Calculated properties

[DFT-PBEsol] Cu at the Σ13 (510)[001] symmetric tilt grain boundary in bcc Mo, one solute atom per 0.76 nm² (remark: the same calculation in r2SCAN missed its lab check): segregation energy from a substitutional site in bulk Mo (negative if bound) (most stable site) = -0.93 eV